Computed values

crystal	functional	remark	result
TiH(NH2)F(ads) → TiHF(ads) + NH2(ads) on mixed-terminated (N/Ti) TiN(100)	r2SCAN+rVV10//rev-vdW-DF2	the same calculation in rev-vdW-DF2 missed its lab check	activation energy (E_a) relative to the adsorbed reactant state 1.60 eV
the reaction SiI3CH2CHCH2* → CH2CHCH2* + SiI3* on Ni-terminated δ-Ni2Si(100) (axes b < a < c)	optB88-vdW//rev-vdW-DF2	the same calculation in rev-vdW-DF2 missed its lab check; only an estimate, as no saddle converged	activation energy (E_a) relative to the adsorbed reactant state 0.49 eV; saddle-point energy with respect to the gaseous reactant -1.96 eV
surface reaction PF3_ads → PF2_ads + F_ads on single-crystal Mo(110)	rev-vdW-DF2	this method missed its lab check	activation energy (E_a) relative to the adsorbed reactant state 0.27 eV; saddle-point energy with respect to the gaseous reactant -1.28 eV
surface reaction CHC(CF2)O_ads → CHC(CF)O_ads + F_ads on single-crystal Cu(111)	rev-vdW-DF2	this method missed its lab check	activation energy (E_a) relative to the adsorbed reactant state 0.57 eV
the reaction Ru(C2H4)Cl(CO)3* → RuCl(CO)3* + C2H4* on Al-terminated RuAl(100)	RPBE//rev-vdW-DF2	further bonds break past the saddle	activation energy (E_a) relative to the adsorbed reactant state 0.54 eV
SiFCH3(ads) → CH3(ads) + SiF(ads) on mixed-terminated (Ni/Si) NiSi(111)	optB88-vdW//rev-vdW-DF2	the same calculation in rev-vdW-DF2 missed its lab check	activation energy (E_a) relative to the adsorbed reactant state 1.10 eV
decomposition step of surface-bound cyclic C(CH3)(NCH3)N(CH3)SiH to cyclic C(CH3)(NCH3)N(CH3)Si plus adsorbed H on Ir(111)	RPBE//rev-vdW-DF2	a bond is so stretched that an adsorbate may be little more than its pieces	activation energy (E_a) relative to the adsorbed reactant state 0.44 eV
reaction cyclo[C(CH3)(SiH3)CHCHCHCH]* → (MeCp)* + SiH3* on Sc/Si-terminated ScSi(010) (axes c < a < b)	RPBE//rev-vdW-DF2	the program warned about an electronic state; it probably has a faster way to split	activation energy (E_a) relative to the adsorbed reactant state 0.36 eV; saddle-point energy with respect to the gaseous reactant -0.38 eV